Computed values

compound; space group; system; functional; remark; result
orthorhombic InS; Pnnm; Zn substituting for S, 1 in 16; DFT-HSE06; doubtful; calculated gap between the highest occupied and lowest unoccupied levels 0.000 eV
kesterite ZnCu2GeTe4; -; Co substitutional on Ge, 1 in 4; DFT-r2SCAN; doubtful: the moment doesn't fit the electron count, so bands are partly filled on this k-mesh; calculated gap between the highest occupied and lowest unoccupied levels 0.000 eV
Ga8Te4SeS3; Pm; neutral Ga vacancy (site 7 of 8), 32-atom cell; HSE06+D3(BJ); -; calculated gap between the highest occupied and lowest unoccupied levels 0.000 eV
VLi2GeO5; P4/nmm; -; DFT-HSE06; -; "calculated gap between the highest occupied and lowest unoccupied levels 3.500 eV; largest on-site spin moment 0.776 Bohr magnetons"
CuBaP2O7; P-1; -; AM05; -; calculated gap between the highest occupied and lowest unoccupied levels 0.036 eV
Pt4SrAs6; C2/c; Sn substitutional on As (site 2 of 3), 1 in 24; N12; -; calculated gap between the highest occupied and lowest unoccupied levels 0.000 eV
PrC3O6H3; R3m; neutral O vacancy (2-fold site), 26-atom cell; HSE12s; -; "calculated gap between the highest occupied and lowest unoccupied levels 3.604 eV; total magnetization of the cell 4 Bohr magnetons; largest on-site spin moment 1.912 Bohr magnetons"
In7P2As2Sb3; P1; Te substituting for Sb (site 1 of 3), 1 in 6; PBEsol+D3; -; calculated gap between the highest occupied and lowest unoccupied levels 0.000 eV
GaIn5N6; Cm; O substitutional on N (site 6 of 6), 16.7% O; DFT-HSE06; -; calculated gap between the highest occupied and lowest unoccupied levels 0.000 eV
3C-AlN; -; Pd substitutional on Al, 1 in 27; DD-r²SCANH; -; "calculated gap between the highest occupied and lowest unoccupied levels 2.622 eV; total magnetization of the cell 3 Bohr magnetons; largest on-site spin moment 1.203 Bohr magnetons"
CaSiO3-walstromite; -; Cu substitutional on Ca (site 3 of 3), 1 in 6; DSH; -; "calculated gap between the highest occupied and lowest unoccupied levels 8.451 eV; total magnetization of the cell 1 Bohr magnetons; largest on-site spin moment 0.890 Bohr magnetons"
SnIn2CdAs4; I-42m; Bi substitutional on Sn, 1 in 4; DFT-HSE06; -; calculated gap between the highest occupied and lowest unoccupied levels 0.000 eV